{"compound": "V2C", "space_group": "P-3m1", "system": "dilute Al solute", "method": "DFT-r2SCAN", "remark": "it replaces V; with a chemical potential of -0.28 eV for the replaced atom", "ΔH_sol (elemental solute reference) [eV]": 0.85}